According to DFT (r2SCAN), antimony-121 Mössbauer spectra of Ca2Sb2O5 [Pnma, No. 62] has a ⟨δ⟩ relative to InSb of -1.26 mm/s.

At the r2SCAN+rVV10 level, antimony-121 Mössbauer spectra of Ca5Ga2Sb6 [Pbam, No. 55] shows a ⟨δ⟩ relative to InSb of 0.65 mm/s.

At the r2SCAN+rVV10 level, the 121Sb Mössbauer spectrum of BaSrMgSb2 [Cmc21] shows a ⟨δ⟩ relative to InSb of 1.31 mm/s.

At the DFT (r2SCAN) level, antimony-121 Mössbauer spectra of Ti3Nb3Sb2 [Pmm2, No. 25] shows a ⟨δ⟩ relative to InSb of 3.14 mm/s.

According to r2SCAN+rVV10, antimony-121 Mössbauer spectra of BiSb2 [Cm, No. 8] has a ⟨δ⟩ relative to InSb of -2.42 mm/s.

At the DFT (r2SCAN) level, antimony-121 Mössbauer spectra of Fe3PdSb8 [P2/m, No. 10] shows a ⟨δ⟩ relative to InSb of -0.58 mm/s.

According to DFT (r2SCAN), antimony-121 Mössbauer spectra of 6H-B phase of Ba3NiSb2O9 has a ⟨δ⟩ relative to InSb of 7.66 mm/s.

At the DFT (r2SCAN) level, antimony-121 Mössbauer spectra of Zr2Ir2SbAs [Pm, No. 6] shows a ⟨δ⟩ relative to InSb of 2.67 mm/s.